Computed values

With HSE06, we obtain for Rb2LiDyBr6 (No. 225) (remark: 4f levels left out) a computed band gap of 5.32 eV. Calculations on LaFeGe3 (No. 107) with r²SCAN yield a density of 7.13 g/cm³, an energy above competing phases of 32 meV/atom, a cohesive energy of 4.49 eV/atom and a states at Fermi level of 0.32 per eV per atom. When NaNO3 (R-3c) is measured, the shear modulus is 12 GPa (nitratine, single crystal, 298 K, isotropic average). With PBE, we obtain for nitratine (NaNO3) (No. 167) a shear modulus of 12.8 GPa and a Young's modulus of 33 GPa. With r²SCAN, we obtain for Li2CN2 (P42/mnm) a net magnetic moment of 0.00 μB per atom. With r²SCAN+U, we obtain for FePdF6 (C2/m) a volume of 18.2 Å³ per atom. With r²SCAN+rVV10, we obtain for LiTiPdGa (No. 216) a volume of 14.0 Å³ per atom. Calculations on Cs4HgP2 (No. 166) with PBE yield a formation energy of -0.38 eV per atom. With PET-OMat, harmonic (on a structure that the potential relaxed and DFT didn't), we obtain for Na3Ni5O10Br2 (No. 1) (element: Ni) a lowest optical phonon at Γ (negative if imaginary) by a learned potential of 22 cm⁻¹, a highest phonon at Γ without the LO shift by a learned potential of 646 cm⁻¹, a lowest phonon among the waves that double the cell (negative if imaginary) by a learned potential of -20 cm⁻¹, a most imaginary phonon (negative, or 0 if there is none) by a learned potential of -20 cm⁻¹ and a top of the phonon spectrum by a learned potential of 646 cm⁻¹. Calculations on Hg2SnF6 (No. 2) with mBJ yield a computed excess of the least direct gap over the band gap in mBJ of 0.36 eV. With r²SCAN, we obtain for Np2In5Bi (No. 55) a density of 9.99 g/cm³, an energy above competing phases of -15 meV/atom, a cohesive energy of 3.28 eV/atom and a states at Fermi level of 0.52 per eV per atom. With PBE, we obtain for Si (No. 148) a net magnetic moment of 0.00 μB per atom. With r²SCAN+rVV10, we obtain for Ca4SeS3 (No. 65) a volume of 23.6 Å³ per atom.